Simulation summary

We ran PET-MAD-S 1.6 (machine-learned potential) on Rh3BaB2 (P6/mmm, No. 191) (remark: without LO-TO splitting) and found that its ω_max(Γ) is 544 cm⁻¹.
When Co2YMg2 (I4/mmm, No. 139) is calculated with HISS (remark: doubtful: it relaxed to a cell whose proportions differ from the given one's by over 8%; without LO-TO splitting), the ω_max(Γ) is 319 cm⁻¹.
When GaHg2AgS4 (I-42m, No. 121) (+1% biaxial strain in the (001) plane) is calculated with DFT-HSE06 (remark: without LO-TO splitting), the ω_max(Γ) is 334 cm⁻¹.
When RhTi2 (I4/mmm, No. 139) is calculated with optB88-vdW (remark: without LO-TO splitting), the ω_max(Γ) is 335 cm⁻¹.
We ran DFT-r2SCAN on GdCuOSe (P4/nmm) (remark: without LO-TO splitting) and found that its ω_max(Γ) is 503 cm⁻¹.
When Ag2GeTeO6 (R3, No. 146) (on the lattice of Ag2SiTeO6) is calculated with DFT-r2SCAN (remark: without LO-TO splitting), the ω_max(Γ) is 715 cm⁻¹.
We ran DFT-PBEsol on D019 Ir3Mo (remark: without LO-TO splitting) and found that its ω_max(Γ) is 225 cm⁻¹.
We ran DFT-r2SCAN on VCsOBrCl3 (P1, No. 1) (+2% biaxial strain in the (100) plane, other dimensions held) (remark: without LO-TO splitting) and found that its ω_max(Γ) is 1067 cm⁻¹.
When MnGaGe (P4/nmm) (-2.4% uniaxial strain along [100]) is calculated with DFT-HSE06 (remark: doubtful; without LO-TO splitting), the ω_max(Γ) is 247 cm⁻¹.
When Ga2ScLa (P4/mmm, No. 123) (-0.5% uniaxial strain along [001]) is calculated with DFT-PBEsol (remark: without LO-TO splitting), the ω_max(Γ) is 202 cm⁻¹.
We ran DFT (LDA) on MgSnF6 (Fm-3m) (remark: without LO-TO splitting) and found that its ω_max(Γ) is 671 cm⁻¹.
We ran PET-OMAD-S (machine-learned potential) on ordered InP0.25As0.75 (Pm, No. 6) (remark: without LO-TO splitting) and found that its ω_max(Γ) is 299 cm⁻¹.
When Rb3TeF (Pm-3m, No. 221) is calculated with DFT (LDA) (remark: without LO-TO splitting), the ω_max(Γ) is 210 cm⁻¹.
When Ag2Ca2SeTeF2 (P4mm, No. 99) is calculated with PBE0 (remark: without LO-TO splitting), the ω_max(Γ) is 288 cm⁻¹.
We ran DFT-r2SCAN on LaFeGe3 (I4mm) (-0.75% biaxial strain in the (001) plane) (remark: without LO-TO splitting) and found that its ω_max(Γ) is 307 cm⁻¹.
When Ga4In2AuAgLa2 (C2, No. 5) (+0.8% biaxial strain in the (001) plane) is calculated with DFT-PBEsol (remark: without LO-TO splitting), the ω_max(Γ) is 228 cm⁻¹.